We ran r²SCAN-D4//ωB97X-D3(BJ) on gaseous Cr(PF3)⁻ (sextet, anion of: (trifluorophosphine)chromium) and found that its electronic energy of the octet relative to the sextet is 0.21 eV. We ran RPBE on rescaled r²SCAN geometries on hexagonal zirconium diboride (ZrB2) [P6/mmm] and found that its heat of formation is -0.99 eV/atom. When it is measured, the formation enthalpy is -78 kcal/mol, or -1.13 eV/atom (single crystal, 298.15 K). When the etch step (*O)2SiF2 + HF(g) + HF(g) → (*O)SiF3 + *OH + HF(g) (HF breaking the Si-O back bond, with a second HF as the proton's relay; once the site has reacted with 1 HF) on α-cristobalite SiO2(101) with 4.9 F per nm² (1.63 nm² cell) is calculated with HSE06-D3(BJ)//r²SCAN+rVV10, the theoretical band gap of the thin slab before the reaction step, including surface states is 8.18 eV, the position of the slab's highest filled level prior to reaction, with the vacuum level set to zero is -10.2 eV, the slab LUMO energy vs. vacuum before the reaction step is -2.02 eV, the theoretical Eg of the thin slab at the TS, surface states included is 8.01 eV, the theoretical HOMO–LUMO gap of the thin slab after the step (including surface states, any gaseous product removed) is 8.07 eV and the E_HOMO − E_vac of the slab (after the step, any gaseous product desorbed) is -10.07 eV. When cubic nickel monoaluminide (NiAl) [Pm-3m] ([111] tensile deformation with full transverse and shear relaxation) is calculated with r²SCAN (remark: past the first instability in r2SCAN), the transverse strain ε⊥ orthogonal to [1-10] and the load under an applied tensile strain of 15% is -2.9 %, the transverse strain ε⊥ orthogonal to [1-10] and the load under an applied tensile strain of 17.5% is -3.4 %, the transverse strain ε⊥ orthogonal to [1-10] and the load under an applied tensile strain of 20% is -3.9 %, the transverse strain ε⊥ orthogonal to [1-10] and the load under an applied tensile strain of 22.5% is -4.3 %, the transverse strain ε⊥ orthogonal to [1-10] and the load under an applied tensile strain of 25% is -4.8 % and the transverse strain ε⊥ orthogonal to [1-10] and the load under an applied tensile strain of 27.5% is -5.2 %. When antimony at the hafnium position in zircon-type hafnium silicate is calculated with r²SCAN, the Q_Bader(Sb), q = +1 is 3.14 e and the Q_Bader(Sb), q = -1 is 2.17 e. When interstitial H next to interstitial H in monoclinic HfO2 [P21/c] (net spin 1 μB at charge +1 and 0 μB at charge 0, in a metastable form at charge +1) is calculated with HISS (remark: one charge is never the lowest (negative U); one vibration describes it poorly; such barriers missed their lab check, and real ones can be far lower), the classical barrier to electron trapping by the defect in charge state +1, from configuration-coordinate curves is 0.03 eV. We ran harmonic transition-state theory on RPBE//rev-vdW-DF2 on the elementary step *CuH → *Cu + *H on the Al-terminated (001) surface of θ-phase CuAl2 (remark: the surface itself rearranges) and found that its log10 k_fwd (s⁻¹) at 200 °C is 8.3, its log10 k_fwd (s⁻¹) at 300 °C is 9.1 and its log10 k_fwd (s⁻¹) at 400 °C is 9.8. When interstitial W in HfZrO4 [Cmmm] is calculated with r²SCAN with HSE06 band edges (remark: a lower state may be missing; spin-orbit coupling matters here, and is left out; less sure for a partly filled d or f shell; the host's gap may be too narrow), the charge-state transition level (0/2-) referenced to the VBM is 4.67 eV and the charge-state transition level (0/2-) under the CBM is 0.63 eV. When the reaction Hacac → acac* + H* (by O-H scission; Hacac = acetylacetone (enol)) on wurtzite CoO(0001) with 5.7 bridging OH per nm² (a model of cobalt's native oxide) (1.40 nm² cell) is calculated with rev-vdW-DF2//r²SCAN+rVV10 (remark: not checked against measurements; this method nearly closes the oxide's gap), the reaction energy before product desorption, relative to the separated reactants is -1.50 eV. We ran HSE06 on Al on Ge's site in rutile GeO2 [P42/mnm] (charge 0, spin 1/2, about Cs symmetry, nucleus: O with 2 Ge at 1.85 to 1.87 Å and 1 Al at 1.91 Å, 2.66 Å from the atom with the most spin, mean of 2 alike) and found that its integrated p spin density inside the atomic PAW sphere is 0.032 electrons. When dissociative electron attachment to gas-phase BCl2(NH2) yielding BCl(NH2)⁻ + Cl is calculated with PBE0-D3(BJ)//ωB97X-D3(BJ) (remark: not checked against measurements), the 0 K thermochemical limit for the reaction is 4.61 eV. When the gas-phase dissociation WF4(OH)⁻ → WF4⁻ + OH is calculated with ωB97M-V//ωB97X-D3(BJ) (remark: not checked against measurements; a ground state's spin is unsure), the energy of dissociation at 0 K is 3.80 eV. When an O atom (in ClMoO2; bonded to Mo, and to Pt of the surface) of the adsorbed product of the step MoO2Cl2 → MoO2Cl* + Cl* on Pt(111) (clean surface) (θ = 0.94 nm⁻²) is calculated with r²SCAN ΔSCF on r²SCAN+rVV10 geometries (remark: not checked against measurements; the program warned about the relaxation's electronic state; the product may have lower forms), the O 1s binding energy plus the adsorbate-free surface's work function minus the 1s binding energy of O bonded to Mo in gaseous MoO2Cl2 is -2.83 eV, the O 1s initial-state shift vs. Mo-bound O in MoO2Cl2(g), adsorbate-free surface work function added is 0.17 eV and the final-state relaxation contribution to the O 1s chemical shift from oxygen bonded to molybdenum in the free MoO2Cl2 molecule, vacuum-referenced by adding the adsorbate-free surface's work function is -3.00 eV. We ran HSE06 on a substitutional cadmium impurity in diamond cubic silicon (charge +1, spin 3/2, about Td symmetry, nucleus: Si with 3 Si at 2.33 Å and 1 Cd at 2.58 Å, 2.58 Å from the atom with the most spin, mean of 4 alike) and found that its net unpaired spin inside the atomic Voronoi polyhedron is 0.302 electrons, its net s-electron spin within the atom's projector augmented-wave sphere is 0.008 electrons, its integrated p spin density inside the atomic PAW sphere is 0.119 electrons and its d-orbital spin population in the atom's PAW sphere is 0.004 electrons. We ran B3LYP-D4/C-PCM on the third transition state in the aqueous cleavage of the Si-O bond of SiF3-OSi(OH)3 (a cluster model of SiO2) by F⁻ (3 further explicit waters, etchant at 1 mol/L, associative path; at this point: 3 H transfers) and found that its Si–O(leaving group) distance is 1.823 Å and its imaginary frequency magnitude is 500 1/cm. We ran r²SCAN ΔSCF on a Zn atom (neighbours O at 1.90, 1.98, 1.99 and 2.20 Å; nearest metal Zn at 3.06 Å; 2.6 Å from the defect) at interstitial H (charge +1; as a hydroxyl; nearest metals Zn at 2.6 Å, In at 2.6 Å, In at 2.7 Å, Zn at 2.9 Å and Zn at 3.1 Å) in reduced-density amorphous InGaZnO4 (ρ = 5.24 g cm⁻³) (remark: not checked against measurements; a learned potential made the glass; without the cell's charged background, about 0.2 eV higher per unit of positive charge) and found that its Zn 2p BE shift vs. mean Zn BE of the defect-free film is 0.33 eV. We ran ωB97M(2) with measured sublimation enthalpies and rev-vdW-DF2's formation energy of the solid on the reaction IrH(PF3)4(g) + SiH4(g) → IrSi(s) + 4 PF3(g) + 5/2 H2(g) (remark: the same calculation in ωB97M-V missed its lab check) and found that its enthalpy of reaction at 298 K is 1.57 eV. When cobalt diffusion by exchange with a vacancy in hexagonal niobium nitride (NbN) [P-6m2] (Nb-site species + V_Nb pair, chemical-potential range cut off by elemental precipitation or spontaneous vacancies, stability against other compounds not imposed) is calculated with r²SCAN (remark: this method missed its lab check; diffusion in real samples may be far faster), the activation energy of diffusion with equilibrium vacancies, Nb-rich is 5.57 eV and the activation energy of diffusion with equilibrium vacancies, N-rich is 2.91 eV. We ran B3LYP-D4/C-PCM on the first transition state in the aqueous cleavage of the Si-H bond of Si(SiH3)(OH)2-H (a cluster model of silicon) by water (3 further explicit waters, in pure water, associative path; at this point: Si-O forms and 2 H transfers) and found that its Si–H(leaving group) distance is 1.561 Å, its imaginary frequency magnitude is 637 1/cm, its length of the forming Si–O bond is 1.803 Å and its angle between the incoming and leaving groups at the reaction center is 177 °. When a native germanium interstitial in diamond-cubic germanium (most stable geometry for each charge state) is calculated with HSE06, the ΔE_form at ε_vol = -1.5% (hydrostatic), q = +2, EF at VBM is 168 meV, the ΔE_form at ε_vol = +1.5% (hydrostatic), q = +2, EF at VBM is -161 meV, the change in defect formation energy at -2% biaxial strain in the (001) plane, most favorable orientation, charge state +2, Fermi level at the VBM is 490 meV, the change in defect formation energy at +2% biaxial strain in the (001) plane, most favorable orientation, charge state +2, Fermi level at the VBM is 74 meV, the change in defect formation energy at -1% strain under uniaxial stress along [110] for charge state +2, most favorable orientation, Fermi level at the VBM is 205 meV and the change in defect formation energy at +1% strain under uniaxial stress along [110] for charge state +2, most favorable orientation, Fermi level at the VBM is 17 meV. We ran r²SCAN on a Zn atom (bonded to 3 O; to 4 O without the defect; 3.48 Å from the defect) at an O vacancy holding two H (charge 0; as two H on metals; the missing O was bonded to 3 In and 1 Zn; nearest metals In at 2.1 Å, Zn at 2.3 Å, In at 2.5 Å, In at 2.6 Å and Zn at 3.4 Å) in In-Ga-Zn oxide (amorphous, 1:1:2 metal atomic ratio) (remark: not checked against measurements; a learned potential made the glass; includes a lasting rearrangement of the glass; with the core hole its sign may differ) and found that its initial-state ΔBE(Zn 1s) vs. the Zn mean in the defect-free film is 0.88 eV and its initial-state Zn 1s core-level binding energy shift relative to the same atom in the defect-free structure is 0.85 eV. When the reaction O-H* + HfCl4 → O-HfCl3* + HCl at a full inhibitor layer of bis(dimethylamino)dimethylsilane (bound by SiMe2(NMe2)2 + H* → SiC4H12N* + C2H7N; 1.8 per nm²) on OH-terminated amorphous Al2O3 (7.2 OH nm⁻²) (A = 1.11 nm², P = 10 Pa) is calculated with transition-state theory on optB88-vdW//r²SCAN+rVV10 (remark: not checked against measurements; a lower path may exist; from a constrained structure, not a true saddle; one patch of a glass that a learned potential made; the slab has a lower form; the top may be a constrained point on the way into the layer; with estimated vibrations), the Arrhenius Ea of the reaction from the adsorbed state at 250 °C is 0.90 eV, the log10 of the rate constant from the adsorbed state in s⁻¹ at 250 °C is 5.6 and the log10 of the reactive sticking probability at 250 °C is -2.0. When the uncharged aqueous species [GeCl3(OH)] (singlet, tetrahedral structure) is calculated with ωB97M-V/SMD//B3LYP-D4 with no outer waters, the smallest WBI between Ge and a bonded Cl atom is 0.88, the highest Wiberg bond index (WBI) between Ge and Cl is 0.90 and the WBO(Ge–OH) is 0.81. We ran HSE06 ΔSCF on an O atom (bonded to 1 Ga at 1.86 Å, 1 Zn at 1.99 Å and 2 In at 2.32 to 2.37 Å; 3.1 Å from the defect's centre; 3.1 Å into the amorphous InGa3Zn2O8 from the interface) at C on O's site with added H (charge +3; 0.7 Å into the amorphous InGa3Zn2O8 from the interface) in a stack of amorphous HfO2 on amorphous InGa3Zn2O8 (remark: atoms' shifts narrowly missed their lab check; one small model of the interface; includes a wider rearrangement of the stack; atoms move off their sites; a lower structure may be missing) and found that its ΔEB(O 1s) referenced to the average line position inside the a-InGa3Zn2O8 layer without the defect is 0.47 eV.